Relaxed structures from a DFT study of the reaction Si2Cl6 → SiCl3* + SiCl3* (dissociative adsorption; SiCl3 = trichlorosilyl) on W(110), with half a layer of O in threefold hollows (2×1)

They can include metastable forms and reference structures, such as a clean host or a free molecule. Learned potentials proposed many of the starting structures, and made any amorphous part.

A slab (Cl6O8Si2W64), relaxed in r2SCAN+rVV10 with the first 32 atoms held:
80
Lattice="10.9511 0 0 -3.6504 10.3248 0 0 0 25" pbc="T T F"
W 0.913 1.291 6
W 3.65 1.291 6
W 6.388 1.291 6
W 9.126 1.291 6
W 0 3.872 6
W 2.738 3.872 6
W 5.475 3.872 6
W 8.213 3.872 6
W -0.913 6.453 6
W 1.825 6.453 6
W 4.563 6.453 6
W 7.301 6.453 6
W -1.825 9.034 6
W 0.913 9.034 6
W 3.65 9.034 6
W 6.388 9.034 6
W 0 0 8.235
W 2.738 0 8.235
W 5.476 0 8.235
W 8.213 0 8.235
W -0.913 2.581 8.235
W 1.825 2.581 8.235
W 4.563 2.581 8.235
W 7.301 2.581 8.235
W -1.825 5.162 8.235
W 0.913 5.162 8.235
W 3.65 5.162 8.235
W 6.388 5.162 8.235
W -2.738 7.744 8.235
W 0 7.744 8.235
W 2.738 7.744 8.235
W 5.475 7.744 8.235
W 8.197 3.873 10.429
W 0.91 1.288 10.483
W 3.623 1.317 10.465
W 6.376 1.299 10.494
W 9.116 1.288 10.46
W 0.008 3.883 10.504
W 2.711 3.896 10.476
W 5.471 3.881 10.499
W -0.906 6.454 10.506
W 1.802 6.467 10.478
W 4.559 6.465 10.495
W 7.299 6.464 10.457
W -1.836 9.041 10.497
W 0.897 9.047 10.461
W 3.645 9.046 10.503
W 6.377 9.037 10.462
W 9.907 2.606 12.567
W 9.077 5.167 12.616
W 3.563 5.289 12.639
W 2.746 0.011 12.694
W 5.381 0.086 12.654
W 10.859 0.07 12.665
W 7.315 2.526 12.704
W 1.817 2.616 12.748
W 4.44 2.674 12.68
W 6.45 5.126 12.692
W 0.024 7.736 12.689
W 5.501 7.718 12.702
W 2.645 7.845 12.691
W 8.129 7.799 12.668
W 4.582 10.272 12.722
W 0.908 5.137 12.783
O 5.938 3.487 13.829
O 5.055 6.049 13.827
O -1.32 8.704 13.829
O 1.321 0.934 13.863
O 6.799 0.893 13.857
O 4.093 8.627 13.885
O -0.553 6.006 14.217
O 1.38 3.744 14.529
Cl 3.76 2.238 15.707
Si -1.218 6.015 15.712
Cl 8.013 7.122 15.777
Si 2.274 3.65 15.875
Cl 9.188 4.131 16.208
Cl 3.184 5.421 16.243
Cl 0.079 6.805 17.03
Cl 1.193 3.092 17.488

A slab (Cl6O8Si2W64), relaxed in r2SCAN+rVV10 with the first 32 atoms held:
80
Lattice="10.9511 0 0 -3.6504 10.3248 0 0 0 25" pbc="T T F"
W 0.913 1.291 6
W 3.65 1.291 6
W 6.388 1.291 6
W 9.126 1.291 6
W 0 3.872 6
W 2.738 3.872 6
W 5.475 3.872 6
W 8.213 3.872 6
W -0.913 6.453 6
W 1.825 6.453 6
W 4.563 6.453 6
W 7.301 6.453 6
W -1.825 9.034 6
W 0.913 9.034 6
W 3.65 9.034 6
W 6.388 9.034 6
W 0 0 8.235
W 2.738 0 8.235
W 5.476 0 8.235
W 8.213 0 8.235
W -0.913 2.581 8.235
W 1.825 2.581 8.235
W 4.563 2.581 8.235
W 7.301 2.581 8.235
W -1.825 5.162 8.235
W 0.913 5.162 8.235
W 3.65 5.162 8.235
W 6.388 5.162 8.235
W -2.738 7.744 8.235
W 0 7.744 8.235
W 2.738 7.744 8.235
W 5.475 7.744 8.235
W 8.199 3.877 10.437
W 0.908 1.289 10.48
W 3.626 1.318 10.459
W 6.377 1.3 10.494
W 9.116 1.289 10.462
W 0.004 3.885 10.508
W 2.711 3.895 10.471
W 5.473 3.881 10.498
W -0.908 6.454 10.509
W 1.801 6.468 10.476
W 4.559 6.464 10.497
W 7.299 6.463 10.462
W -1.835 9.04 10.494
W 0.899 9.048 10.453
W 3.645 9.045 10.502
W 6.377 9.035 10.466
W 5.381 0.086 12.649
W 9.902 2.611 12.578
W 9.078 5.168 12.637
W 3.558 5.284 12.641
W 2.748 0.007 12.684
W 10.856 0.071 12.663
W 7.319 2.527 12.709
W 1.816 2.607 12.725
W 4.438 2.675 12.677
W 6.443 5.126 12.697
W 0.022 7.735 12.678
W 5.492 7.712 12.708
W 2.642 7.845 12.69
W 8.117 7.792 12.673
W 4.581 10.27 12.724
W 0.914 5.14 12.785
O 5.938 3.484 13.827
O 5.028 6.036 13.841
O -1.321 8.71 13.82
O 1.336 0.929 13.853
O 6.797 0.891 13.856
O 4.088 8.625 13.886
O -0.515 6.076 14.209
O 1.306 3.682 14.49
Cl 3.797 2.392 15.694
Si -1.054 6.406 15.722
Cl 7.977 7.136 15.681
Si 1.979 3.338 15.917
Cl 0.151 7.758 16.6
Cl -1.193 4.696 16.777
Cl 2.365 5.05 16.923
Cl 0.849 2.062 17.007

A slab (Cl6O8Si2W64), relaxed in r2SCAN+rVV10 with the first 32 atoms held:
80
Lattice="10.9511 0 0 -3.6504 10.3248 0 0 0 25" pbc="T T F"
W 0.913 1.291 6
W 3.65 1.291 6
W 6.388 1.291 6
W 9.126 1.291 6
W 0 3.872 6
W 2.738 3.872 6
W 5.476 3.872 6
W 8.213 3.872 6
W -0.913 6.453 6
W 1.825 6.453 6
W 4.563 6.453 6
W 7.301 6.453 6
W -1.825 9.034 6
W 0.913 9.034 6
W 3.65 9.034 6
W 6.388 9.034 6
W 0 0 8.235
W 2.738 0 8.235
W 5.476 0 8.235
W 8.213 0 8.235
W -0.913 2.581 8.235
W 1.825 2.581 8.235
W 4.563 2.581 8.235
W 7.301 2.581 8.235
W -1.825 5.162 8.235
W 0.913 5.162 8.235
W 3.65 5.162 8.235
W 6.388 5.162 8.235
W -2.738 7.744 8.235
W 0 7.744 8.235
W 2.738 7.744 8.235
W 5.476 7.744 8.235
W 0.008 3.896 10.448
W 8.204 3.877 10.446
W 0.894 9.044 10.448
W 0.903 1.311 10.505
W 3.633 1.308 10.468
W 6.392 1.294 10.499
W 9.115 1.278 10.454
W 2.72 3.884 10.455
W 5.469 3.882 10.497
W -0.93 6.463 10.488
W 1.811 6.461 10.493
W 4.551 6.459 10.514
W 7.29 6.457 10.46
W 3.64 9.039 10.497
W 6.376 9.05 10.479
W -1.85 9.059 10.509
W 9.937 2.665 12.59
W 5.389 0.045 12.658
W 1.777 2.576 12.72
W 7.319 2.555 12.718
W 4.446 2.703 12.652
W 6.437 5.133 12.699
W 0.922 5.156 12.658
W 3.585 5.17 12.697
W 9.104 5.208 12.68
W 5.487 7.696 12.7
W -0.028 7.775 12.683
W 8.103 7.809 12.666
W 2.592 7.871 12.688
W -0.886 10.318 12.706
W 4.578 10.296 12.734
W 10.859 0.058 12.767
O 6.763 0.893 13.844
O 5.91 3.47 13.84
O -0.444 6.115 13.832
O 4.095 8.629 13.849
O 1.436 0.95 13.883
O 5.056 6.051 13.852
O -1.435 8.663 13.856
O 2.436 6.14 14.216
Cl 9.739 0.097 15.145
Si 9.831 2.377 15.052
Si 2.634 6.035 15.859
Cl 8.149 2.86 16.162
Cl 3.49 4.241 16.257
Cl 0.408 2.67 16.403
Cl 3.797 7.495 16.615
Cl 0.815 6.192 16.713
